Calculated properties

Calculations on gaseous Ir(OH)3F3 with PBE0-D3(BJ)//ωB97X-D3(BJ) (remark: strong spin-orbit coupling is left out) yield a relative energy of the doublet state with respect to the quartet of 38.6 kJ mol⁻¹.

Calculations on gaseous Rh(CH3O)3F3 with ωB97M-V//ωB97X-D3(BJ) (remark: the doublet is spin-contaminated, so the true gap may be twice this) yield a relative energy of the doublet state with respect to the quartet of 7.5 kJ mol⁻¹.